Within HSE03, NaBrF (I4/mmm) is found to have a theoretical lowest direct band-gap energy E_dir of 2.125 eV.

CsCl-type ZrRu was studied in PET-OMAD-S (machine-learned potential), where its GH equals 77.20 GPa, its Young's modulus (Voigt–Reuss–Hill average) equals 203.2 GPa, its single-crystal elastic constant C11 equals 331.9 GPa, its single-crystal elastic constant C12 equals 109.8 GPa, its single-crystal elastic constant C44 equals 60.30 GPa and its Poisson's ratio (Voigt–Reuss–Hill average) equals 0.316.

GaB2As3 (P3m1) was studied in MACE-MPA-0 (machine-learned potential), where its formation energy per atom equals 0.1 eV per atom.

periclase (MgO) was studied in PBE0@PBE, where its theoretical lowest direct band-gap energy E_dir equals 7.203 eV. When it is measured, the band gap is 7.8 eV (direct).

CaPbF₄ (P4/mmm) was studied in WC (remark: doubtful), where its effective mass of electrons equals 0.51 m_0.

Fe₂Pt₃Ni₃ (P4̄m2) (-3% biaxial strain in the (001) plane) was studied in GGA-PBE, where its magnetic moment equals 1.2 Bohr magnetons per atom.

Within PET-MAD-S 1.6 (machine-learned potential), AgZn₂InSe₄ (Pm) is found to have a formation energy per atom of -0.7 eV per atom.

ZrTi₃N₄Cl₄ (Cmm2) was studied in PBE+D3(BJ), where its ρ equals 3.466 g/cm3, its mean nearest-neighbour distance equals 2.163 Å, its cell length a equals 6.647 Å, its cell parameter along the b axis equals 7.953 Å and its c-axis lattice parameter equals 7.843 Å.

SnGe₂Si₃N₈ (Pm) (at 10 GPa) was studied in r²SCAN, where its effective mass of electrons equals 0.41 m_0.

Mg₄GeSiO₈ (C2/m) was studied in MACE-MPA-0 (machine-learned potential) (remark: without LO-TO splitting), where its highest phonon wavenumber at q = 0 (without LO–TO splitting) equals 679 cm⁻¹.

A sheet of P (+0.8% biaxial strain in its plane) was studied in revPBE, where its E_vac − E_CBM equals 4.0 eV.

RbBe₂BO₃F₂ (R32) was studied in r²SCAN (remark: without LO-TO splitting), where its highest phonon wavenumber at q = 0 (without LO–TO splitting) equals 1306 cm⁻¹.

Within PET-OMat-S+D3(BJ) (machine-learned potential), Hg₂Cd₂SeSTe₂ (Pmm2) (-0.5% biaxial strain in the (001) plane) is found to have a strain energy of 0.192 meV atom⁻¹ and a mean in-plane stress σ∥ (positive = tensile) of -0.193 GPa.

Within r2SCAN+rVV10, WO₃ (P4/nmm) (+1.5% uniaxial strain along [001]) (remark: doubtful) is found to have a directionally averaged hole effective mass (harmonic mean) of 1.642 m_0.

Within GGA-PBEsol, LaPd₂P₂ (I4/mmm) is found to have a mean atomic volume of 17 Å3/atom.

Within HSE, tetragonal PbTiO₃ is found to have a theoretical band-gap energy of 3.2 eV.

CuIn (R-3m) (at 10 GPa) was studied in r²SCAN, where its DOS near EF (about ±0.2 eV) equals 0.326 states/eV per atom and its average Fermi velocity equals 12.37 10⁵ m/s.

KSrI₃ (P4/mbm) was studied in rSCAN, where its theoretical lowest direct band-gap energy E_dir equals 4.016 eV.

IrNbS (Pmn21) was studied in GGA-PBEsol (remark: doubtful), where its theoretical lowest direct band-gap energy E_dir equals 0.750 eV.

Within r²SCAN, ScZnTlC₂ (P4̄m2) (remark: doubtful: it includes the strain energy of another functional's geometry) is found to have a formation energy per atom of 0.6 eV per atom.

Sr₂BiTaO₆ (P4/mmm) was studied in GGA-PBE (remark: without LO-TO splitting), where its highest phonon wavenumber at q = 0 (without LO–TO splitting) equals 740 cm⁻¹.

Within r²SCAN, PtGe₂ (Pnnm) (+2% biaxial strain in the (001) plane) is found to have a DOS near EF (about ±0.2 eV) of 0.357 states/eV per atom, a strain energy of 10.11 meV atom⁻¹ and a mean in-plane stress σ∥ (positive = tensile) of 4.716 GPa.

Within SevenNet-0 (machine-learned potential), BaPbTi₂O₆ (Pmm2) is found to have a mean atomic volume of 13 Å3/atom.

Within HSE06@PBE, corundum-type In₂O₃ (R3̄c) is found to have a theoretical lowest direct band-gap energy E_dir of 2.418 eV. As measured, In2O3 (cubic, Ia-3) has a band gap of 2.8 eV (direct).